| Compound | Symmetry | System | Method | Remark | Result |
|---|---|---|---|---|---|
| FePI | Pmn21 | -1% uniaxial strain along [010] | revPBE | without LO-TO splitting | top zone-centre optical mode 384 cm-1 |
| Sb2Te3 | - | sheet, -1.5% biaxial strain in its plane | MACE-MPA-0+D3(BJ) (machine-learned potential) | - | lowest optical phonon frequency at Γ (imaginary shown as negative) 49.21 cm-1 |
| SnGe2SeTe2 | Imm2 | +3.6% biaxial strain in the (001) plane | MACE-MPA-0 (machine-learned potential) | - | ΔE vs. the undeformed cell 16.48 meV/atom; mean in-plane stress σ∥ (positive = tensile) 2.514 GPa |
| RuNbPb2O6 | P4/mmm | -2.25% biaxial strain in the (001) plane | PBE | - | lattice parameter along the a axis 3.962 Å; c-axis length 8.140 Å; density 9.155 g cm⁻³; avg. NN distance rNN 2.127 Å; minimum first-shell coordination distance d_min of Ru 1.981 Å; maximum first-shell bond length around ruthenium 2.067 Å |